HSE06 gives Y5TaWO12 (C2) a volume of 13.3 Å³ per atom. r²SCAN gives ordered Ba0.5Sr0.5Ge (Pmmn) a magnetic moment of 0.00 μB per atom.